Calculated properties

Within r2SCAN, the point defect He_{i} in Sc2Hf3N6 (space group C2/m, no. 12) is found to have a He binding energy (one added atom) of -0.68 eV, a partial atomic volume of a single added He atom of 1.8 Å³ and a change in total cell magnetisation on addition of one helium atom of 0.00 μ_B. Within r2SCAN, Mg2OSe (space group Pmmn, no. 59) is found to have a calculated energy gap of 3.35 eV. Within HSE06, BaWS4 (space group Pnma) is found to have a calculated energy gap of 2.30 eV. Within r2SCAN, Ti8W2Os7Si2 (space group I4/mmm, no. 139) is found to have a volume of 14.6 A^3/atom. Zr4O4Se3S (space group R3) was studied in r2SCAN, where its bulk modulus K equals 135 GPa. GdCu31O48 (space group R3, no. 146) was studied in r2SCAN+U, where its calculated energy gap equals 0.81 eV. Ba3NTe (space group P6_3/mmc, no. 194) was studied in r2SCAN (remark: the magnetic order is undecided), where its net spin moment equals 0.07 μ_B/atom. Within r2SCAN, La12RuIr6 (space group R-3, no. 148) is found to have a shear modulus of elasticity of 18 GPa and an E of 50 GPa.